Q: What does DFT (r2SCAN) give for HfCoNiSi<sub>3</sub> (R3m, rhombohedral) (biaxially strained by -0.5% in the (0001) plane)?
A: The density of states within about 0.2 eV of the Fermi level is 0.310 states/eV per atom, the energy relative to the unstrained cell is 0.639 meV/atom and the mean in-plane stress, positive in tension is -1.417 GPa.

Q: What does r2SCAN+rVV10 give for Ba<sub>4</sub>CoCuAg<sub>2</sub>N<sub>2</sub> (I4/mmm, tetragonal)?
A: The density of states within about 0.2 eV of the Fermi level is 0.477 states/eV per atom.

Q: What does DFT (PBEsol) give for Zr2PdAl3 (R-3m) (+3% uniaxial strain along [1-100])?
A: The density of states within about 0.2 eV of the Fermi level is 0.991 states/eV per atom, the energy relative to the unstrained cell is 9.009 meV/atom and the uniaxial stress, positive in tension is 5.573 GPa.

Q: What does r2SCAN-L give for NbPt<sub>2</sub> (I4/mmm, tetragonal)?
A: The density of states within about 0.2 eV of the Fermi level is 0.476 states/eV per atom and the mean Fermi velocity is 4.699 10⁵ m/s.

Task: estimate the DFT (PBEsol) result for Cu<sub>2</sub>IrAg (Pmmm, orthorhombic).
Answer: density of states within about 0.2 eV of the Fermi level 0.887 states/eV per atom, mean Fermi velocity 3.601 10⁵ m/s, shear modulus (Hill average) 56.83 GPa, Young's modulus (Hill average) 154.2 GPa, Drude plasma energy (mean over directions) 5.635 eV and resistivity times mean free path, ρλ (mean over directions) 7.333 10⁻¹⁶ Ω m²

Q: What does DFT (PBEsol) give for In<sub>2</sub>GaB<sub>6</sub> (R-3m, rhombohedral)?
A: The density of states within about 0.2 eV of the Fermi level is 0.250 states/eV per atom.

Q: What does DFT (PBEsol) give for Ca<sub>2</sub>AlN<sub>4</sub> (I4/mmm, tetragonal) (at the lattice parameters of Ca<sub>2</sub>AlO<sub>4</sub>)?
A: The density of states within about 0.2 eV of the Fermi level is 0.775 states/eV per atom.

Task: estimate the hybrid DFT (HSE06) result for Ta<sub>2</sub>Se<sub>3</sub> (P2<sub>1</sub>/m, monoclinic) (biaxially strained by +1.2% in the (100) plane).
Answer: density of states within about 0.2 eV of the Fermi level 0.286 states/eV per atom, energy relative to the unstrained cell 2.604 meV/atom and mean in-plane stress, positive in tension 1.684 GPa

Task: estimate the r2SCAN+SOC result for TaPd2Pt (P4/mmm) (on the lattice of VPd2Pt).
Answer: density of states within about 0.2 eV of the Fermi level 1.157 states/eV per atom

Task: estimate the DFT (PBEsol) result for Mn2CoSn (F-43m) (+2% biaxial strain in the (111) plane, other dimensions held) (remark: doubtful).
Answer: density of states within about 0.2 eV of the Fermi level 1.144 states/eV per atom, mean Fermi velocity 1.094 10⁵ m/s, spin polarisation near the Fermi level 67.59 %, largest spin moment on one atom 3.100 μB, energy relative to the unstrained cell 11.88 meV/atom and mean in-plane stress, positive in tension 6.921 GPa

Task: estimate the SCAN+rVV10 result for Y<sub>2</sub>SbO<sub>2</sub> (I4/mmm, tetragonal) (at the lattice parameters of Y<sub>2</sub>BiO<sub>2</sub>).
Answer: density of states within about 0.2 eV of the Fermi level 0.125 states/eV per atom

Task: estimate the PBEsol+SOC result for Mg<sub>3</sub>Cu<sub>2</sub>In (P4/mmm, tetragonal) (biaxially strained by -0.75% in the (001) plane).
Answer: density of states within about 0.2 eV of the Fermi level 0.298 states/eV per atom

Task: estimate the DFT (r2SCAN) result for TaVMo<sub>2</sub> (Cmmm, orthorhombic).
Answer: density of states within about 0.2 eV of the Fermi level 0.756 states/eV per atom, mean Fermi velocity 5.361 10⁵ m/s, Drude plasma energy (mean over directions) 7.167 eV and resistivity times mean free path, ρλ (mean over directions) 6.555 10⁻¹⁶ Ω m²

Task: estimate the hybrid DFT (HSE06) result for PtCu6Zn (P4/mmm).
Answer: density of states within about 0.2 eV of the Fermi level 0.232 states/eV per atom

Task: estimate the r2SCAN+D3(BJ) result for Hf<sub>2</sub>ZrSe<sub>4</sub>Te<sub>2</sub> (P3m1, trigonal).
Answer: density of states within about 0.2 eV of the Fermi level 0.140 states/eV per atom

Task: estimate the DFT (LDA) result for HfV<sub>2</sub>Mo<sub>3</sub> (Cmmm, orthorhombic).
Answer: density of states within about 0.2 eV of the Fermi level 1.018 states/eV per atom